DFT results

## mercury titanate in R3̄c
r²SCAN results
high-frequency dielectric constant: 7.61
lowest optic-mode frequency ω_opt,min: -161 1/cm
highest zone-centre phonon wavenumber with the longitudinal-optical (LO) correction: 759 1/cm
largest principal refractive index: 2.80
max. principal BEC of Ti: 7.30 e

## LiO₉ReV₂ in P2
r²SCAN results
high-frequency dielectric constant: 3.57
lowest optic-mode frequency ω_opt,min: 71 1/cm
highest zone-centre phonon wavenumber with the longitudinal-optical (LO) correction: 1060 1/cm
largest principal refractive index: 2.06
max. principal BEC of V: 6.94 e

## Sc(SCN)Cl2 in P-1
r²SCAN results
high-frequency dielectric constant: 3.38

## scandium oxyiodide in P2₁/c
r²SCAN results
high-frequency dielectric constant: 4.41
lowest Γ-point optical vibrational wavenumber: 15 1/cm
highest zone-centre phonon wavenumber with the longitudinal-optical (LO) correction: 591 1/cm
difference between the in-plane principal refractive indices: 0.161

## claudetite II (arsenic trioxide)
HSE06+D3 results
high-frequency dielectric constant: 3.50
lowest Γ-point optical vibrational wavenumber: 19 1/cm
highest zone-centre phonon wavenumber with the longitudinal-optical (LO) correction: 872 1/cm
difference between the in-plane principal refractive indices: 0.018

## Lu₂O₅Zr in I4̄m2
r²SCAN results
high-frequency dielectric constant: 4.36
lowest Γ-point optical vibrational wavenumber: 55 1/cm
highest zone-centre phonon wavenumber with the longitudinal-optical (LO) correction: 716 1/cm
mean infrared-active phonon frequency: 72 1/cm

## VO2F in Cc
r²SCAN results
high-frequency dielectric constant: 4.78
lowest Γ-point optical vibrational wavenumber: 73 1/cm
highest zone-centre phonon wavenumber with the longitudinal-optical (LO) correction: 1054 1/cm
mean infrared-active phonon frequency: 164 1/cm

## orthorhombic Ba2SiO4 in Pnma
r²SCAN results
high-frequency dielectric constant: 3.35
lowest Γ-point optical vibrational wavenumber: 48 1/cm
highest zone-centre phonon wavenumber with the longitudinal-optical (LO) correction: 979 1/cm

## antimonyl iodide in Pnma
r²SCAN results
high-frequency dielectric constant: 5.61

## LiAl(CN2)2 in C2/m
r²SCAN results
high-frequency dielectric constant: 3.44
lowest Γ-point optical vibrational wavenumber: 192 1/cm
highest zone-centre phonon wavenumber with the longitudinal-optical (LO) correction: 2310 1/cm

## Ca₄GeO₁₂Ti₃ in P2₁/c
r²SCAN results
high-frequency dielectric constant: 5.17
lowest Γ-point optical vibrational wavenumber: 110 1/cm
highest zone-centre phonon wavenumber with the longitudinal-optical (LO) correction: 822 1/cm
mean infrared-active phonon frequency: 161 1/cm

## NaO₆SiTc in F4̄3m
r²SCAN results
high-frequency dielectric constant: 9.13
lowest optic-mode frequency ω_opt,min: -106 1/cm
highest zone-centre phonon wavenumber with the longitudinal-optical (LO) correction: 978 1/cm

## Cl₂F₁₂Sr₇ in P6̄
r²SCAN results
high-frequency dielectric constant: 2.46
lowest Γ-point optical vibrational wavenumber: 54 1/cm
highest zone-centre phonon wavenumber with the longitudinal-optical (LO) correction: 400 1/cm
mean infrared-active phonon frequency: 135 1/cm

## ZnInGaSe4 in I-4
r²SCAN results
high-frequency dielectric constant: 6.81
lowest Γ-point optical vibrational wavenumber: 71 1/cm
highest zone-centre phonon wavenumber with the longitudinal-optical (LO) correction: 275 1/cm

## GaS₆Y₃ in Cmc2₁
r²SCAN results
high-frequency dielectric constant: 5.95
lowest Γ-point optical vibrational wavenumber: 83 1/cm
highest zone-centre phonon wavenumber with the longitudinal-optical (LO) correction: 386 1/cm

## LiBF4 in Cmcm
r²SCAN results
high-frequency dielectric constant: 1.82
lowest optic-mode frequency ω_opt,min: 62 1/cm
highest zone-centre phonon wavenumber with the longitudinal-optical (LO) correction: 1234 1/cm
1/ε_∞ − 1/ε_0: 0.343

## Al₃ClNa₄O₁₂Si₃ in P6₃
r²SCAN results
high-frequency dielectric constant: 2.08
lowest Γ-point optical vibrational wavenumber: 45 1/cm
highest zone-centre phonon wavenumber with the longitudinal-optical (LO) correction: 1144 1/cm
mean infrared-active phonon frequency: 193 1/cm

## lanthanum arsenate in I4₁/a
r²SCAN results
high-frequency dielectric constant: 3.73
lowest Γ-point optical vibrational wavenumber: 112 1/cm
highest zone-centre phonon wavenumber with the longitudinal-optical (LO) correction: 882 1/cm

## BeClN₃ in P6̄
r²SCAN results
high-frequency dielectric constant: 2.57

## AsCsO₆W in P312
r²SCAN results
high-frequency dielectric constant: 3.47
lowest Γ-point optical vibrational wavenumber: -48 1/cm
highest zone-centre phonon wavenumber with the longitudinal-optical (LO) correction: 808 1/cm

## cadmium iodide in R3̄m
r²SCAN results
high-frequency dielectric constant: 4.84
measured: CdI2 (phase not stated): electronic permittivity = 4.3 (along c, infrared reflectivity)

## BaI₃Tl in P4/nmm
r²SCAN results
high-frequency dielectric constant: 4.38

## La₂PbSe₄ in I4̄2d
r²SCAN results
high-frequency dielectric constant: 9.71

## AsBr₆K in R3̄
r²SCAN results
high-frequency dielectric constant: 9.41

## titanium dioxide in Cmmm
r²SCAN results
high-frequency dielectric constant: 5.54
lowest optic-mode frequency ω_opt,min: -17 1/cm
highest zone-centre phonon wavenumber with the longitudinal-optical (LO) correction: 896 1/cm
largest principal refractive index: 2.62
max. principal BEC of Ti: 8.02 e
measured: TiO2 (rutile, P42/mnm): electronic permittivity = 7.37 (weighted mean over directions)

## K3MoO3F3 in R3
r²SCAN results
high-frequency dielectric constant: 2.39
lowest Γ-point optical vibrational wavenumber: 77 1/cm
highest zone-centre phonon wavenumber with the longitudinal-optical (LO) correction: 924 1/cm
mean infrared-active phonon frequency: 126 1/cm

## NdAgTi2O6 in Cmcm
r²SCAN results
high-frequency dielectric constant: 6.63
lowest optic-mode frequency ω_opt,min: -130 1/cm
highest zone-centre phonon wavenumber with the longitudinal-optical (LO) correction: 804 1/cm
largest principal refractive index: 2.60
max. principal BEC of Ti: 7.82 e

## cadmium silicon phosphide in Pna2₁
r²SCAN results
high-frequency dielectric constant: 9.49

## cubic perovskite cesium calcium fluoride in Pm3̄m
HSE06 results
high-frequency dielectric constant: 2.19
lowest Γ-point optical vibrational wavenumber: 86 1/cm
highest zone-centre phonon wavenumber with the longitudinal-optical (LO) correction: 435 1/cm

## Li2BeSe2 in Ibam
r²SCAN results
high-frequency dielectric constant: 4.50

## KNaO in P4/nmm
r²SCAN results
high-frequency dielectric constant: 2.90

## La2MoO6 in I41/acd
r²SCAN results
high-frequency dielectric constant: 4.21
lowest Γ-point optical vibrational wavenumber: 51 1/cm
highest zone-centre phonon wavenumber with the longitudinal-optical (LO) correction: 916 1/cm